| Formula | Space group | System | Method | Remark | Result |
|---|---|---|---|---|---|
| Sr2Zn3SnGe4 | P-4m2 | neutral Sr_Zn (4-fold site), 30 atoms/cell | GAM | - | N(E) within ~0.4 eV of E_F 0.316 states/eV per atom |
| Ca2ZnGa4Al3 | P-4m2 | Cd_Zn, 1 in every 4 substituted | GGA-PBEsol | - | N(E) within ~0.4 eV of E_F 0.222 states/eV per atom |
| Lu3BiO3 | C2/m | - | GGA-PBEsol | - | N(E) within ~0.4 eV of E_F 0.129 states/eV per atom |
| TiMn2 | Fd-3m | neutral Mn vacancy, 24-atom cell | r²SCAN | doubtful | N(E) within ~0.4 eV of E_F 0.803 states/eV per atom; spin polarization ratio near the Fermi energy 15.27 %; net spin magnetic moment per cell 17.86 μ_B; maximum site-projected spin moment 2.566 μ_B |
| LaRhPdSi2 | I-4m2 | neutral V_Pd, 25 atoms/cell | r²SCAN+SOC | - | N(E) within ~0.4 eV of E_F 0.670 states/eV per atom |
| Ti2Ag | I4/mmm | Cd substituting for Ti, 10% Cd | rMS-RPBEl | - | N(E) within ~0.4 eV of E_F 0.744 states/eV per atom |
| CaCuBi | P63mc | Te_Bi, 1 in every 8 substituted | HSE | - | N(E) within ~0.4 eV of E_F 0.222 states/eV per atom |
| Zr5Pb3As | P63/mcm | - | MVS | - | N(E) within ~0.4 eV of E_F 0.459 states/eV per atom |